Simulation summary

## gas-phase dissociation InMe(OEt) → InMe + OEt
PBE0-D3(BJ)//ωB97X-D3(BJ) results
remark: not checked against measurements; a structure keeps a stray imaginary mode
bond dissociation energy at 0 K: 1.74 eV

## gas-phase dissociation LaCp2 → LaCp + Cp
B2GP-PLYP-D3(BJ)//ωB97X-D3(BJ) results
remark: not checked against measurements; a ground state's spin is unsure
bond dissociation energy at 0 K: 4.43 eV

## the gas-phase dissociation ZrCpBr3 → ZrBr3 + Cp
ωB97M-V//ωB97X-D3(BJ) results
remark: not checked against measurements
bond dissociation energy at 0 K: 4.25 eV

## gas-phase dissociation Ga(OMe)3 → Ga(OMe)2 + OCH3
PBE0-D3(BJ)//ωB97X-D3(BJ) results
remark: not checked against measurements
bond dissociation energy at 0 K: 3.45 eV

## the gas-phase dissociation TaF4(OtBu) → TaF4 + OtBu
ωB97M-V//ωB97X-D3(BJ) results
remark: not checked against measurements
bond dissociation energy at 0 K: 4.78 eV

## the gas-phase dissociation TiF3Cl → TiF2Cl + F
r2SCAN-D4//ωB97X-D3(BJ) results
remark: not checked against measurements
bond dissociation energy at 0 K: 5.91 eV

## gas-phase dissociation GaMe(AsH3) → Ga(AsH3) + CH3
PBE0-D3(BJ)//ωB97X-D3(BJ) results
remark: not checked against measurements
bond dissociation energy at 0 K: 2.48 eV

## Au–S bond in gas-phase AuS
ωB97M-V//ωB97X-D3(BJ) results
remark: not checked against measurements; includes a large, rough spin-orbit shift
bond dissociation energy at 0 K: 2.65 eV

## gas-phase dissociation GaH2(OMe) → GaH(OMe) + H
ωB97M-V//ωB97X-D3(BJ) results
remark: not checked against measurements
bond dissociation energy at 0 K: 3.36 eV

## the gas-phase dissociation GeMe2(NMe2) → GeMe(NMe2) + CH3
ωB97M-V//ωB97X-D3(BJ) results
remark: not checked against measurements
bond dissociation energy at 0 K: 1.43 eV

## the gas-phase dissociation Ge(OMe)4 → Ge(OMe)3 + OCH3
ωB97M-V//ωB97X-D3(BJ) results
remark: not checked against measurements
bond dissociation energy at 0 K: 3.81 eV

## the gas-phase dissociation ClF5 → ClF4 + F
r2SCAN-D4//ωB97X-D3(BJ) results
remark: not checked against measurements
bond dissociation energy at 0 K: 1.72 eV

## the gas-phase dissociation ZnMe2(py) → ZnMe(py) + CH3, py: pyridine
B2GP-PLYP-D3(BJ)//ωB97X-D3(BJ) results
remark: not checked against measurements
bond dissociation energy at 0 K: 3.02 eV

## gas-phase dissociation SiCpH2 → SiCpH + H
PBE0-D3(BJ)//ωB97X-D3(BJ) results
remark: not checked against measurements
bond dissociation energy at 0 K: 2.18 eV

## unimolecular decomposition of CFCl(g) to CCl(g) and F(g)
B2GP-PLYP-D3(BJ)//ωB97X-D3(BJ) results
remark: not checked against measurements
bond dissociation energy at 0 K: 4.84 eV

## cleavage of the Zn(SH)–SH bond in gas-phase Zn(SH)2
B2GP-PLYP-D3(BJ)//ωB97X-D3(BJ) results
remark: not checked against measurements
bond dissociation energy at 0 K: 3.51 eV

## unimolecular decomposition of POBr2(g) to POBr(g) and Br(g)
B2GP-PLYP-D3(BJ)//ωB97X-D3(BJ) results
remark: not checked against measurements
bond dissociation energy at 0 K: 1.06 eV

## unimolecular decomposition of BHFCl(g) to BHF(g) and Cl(g)
PBE0-D3(BJ)//ωB97X-D3(BJ) results
remark: not checked against measurements
bond dissociation energy at 0 K: 5.26 eV

## gas-phase dissociation SbMe2(iPr) → SbMe2 + iPr
B2GP-PLYP-D3(BJ)//ωB97X-D3(BJ) results
remark: not checked against measurements
bond dissociation energy at 0 K: 2.22 eV

## the gas-phase dissociation Hacac → CH3C(OH)CHCO + CH3, parent molecule: acetylacetone (enol)
CCSD(T)//ωB97X-D3(BJ) results
remark: not checked against measurements
bond dissociation energy at 0 K: 3.77 eV

## the gas-phase dissociation TMCTS → C4H15O4Si4 (SMILES C[Si]1O[SiH](C)O[SiH](C)O[SiH](C)O1) + H, parent molecule: 2,4,6,8-tetramethylcyclotetrasiloxane
B2GP-PLYP-D3(BJ)//ωB97X-D3(BJ) results
remark: not checked against measurements
bond dissociation energy at 0 K: 3.96 eV

## gas-phase dissociation Mo(PhEt) → Mo + PhEt, PhEt: ethylbenzene
PBE0-D3(BJ)//ωB97X-D3(BJ) results
remark: not checked against measurements
bond dissociation energy at 0 K: 0.99 eV

## the gas-phase dissociation Pt(CO)3(NH3) → Pt(CO)2(NH3) + CO
PBE0-D3(BJ)//ωB97X-D3(BJ) results
remark: not checked against measurements
bond dissociation energy at 0 K: 0.84 eV

## gas-phase dissociation SiMe(OH)3 → Si(OH)3 + CH3
ωB97M-V//ωB97X-D3(BJ) results
remark: not checked against measurements
bond dissociation energy at 0 K: 4.22 eV

## gas-phase dissociation LaCl3(NHMe2) → LaCl2(NHMe2) + Cl
B2GP-PLYP-D3(BJ)//ωB97X-D3(BJ) results
remark: not checked against measurements
bond dissociation energy at 0 K: 5.69 eV

## gas-phase dissociation Mo(cod)(CO)3 → Mo(CO)3 + cod, cod: 1,5-cyclooctadiene
r2SCAN-D4//ωB97X-D3(BJ) results
remark: not checked against measurements
bond dissociation energy at 0 K: 2.39 eV

## gas-phase dissociation AcOnBu → CH3C(O)OCH2 + nPr, parent molecule: butyl acetate
PBE0-D3(BJ)//ωB97X-D3(BJ) results
remark: not checked against measurements; a structure keeps a stray imaginary mode
bond dissociation energy at 0 K: 3.59 eV

## gas-phase dissociation InMe(NEt2) → In(NEt2) + CH3
r2SCAN-D4//ωB97X-D3(BJ) results
remark: not checked against measurements
bond dissociation energy at 0 K: 0.70 eV

## unimolecular decomposition of GeOBr2(g) to GeOBr(g) and Br(g)
PBE0-D3(BJ)//ωB97X-D3(BJ) results
remark: not checked against measurements
bond dissociation energy at 0 K: 2.71 eV

## unimolecular decomposition of GeH2(g) to GeH(g) and H(g)
ωB97M-V//ωB97X-D3(BJ) results
remark: not checked against measurements
bond dissociation energy at 0 K: 2.90 eV

## unimolecular decomposition of TeBr(NH2)(g) to Te(NH2)(g) and Br(g)
ωB97M-V//ωB97X-D3(BJ) results
remark: not checked against measurements
bond dissociation energy at 0 K: 2.18 eV

## cleavage of the SiCl(OH)2–OH bond in gas-phase SiCl(OH)3
r2SCAN-D4//ωB97X-D3(BJ) results
remark: not checked against measurements
bond dissociation energy at 0 K: 5.50 eV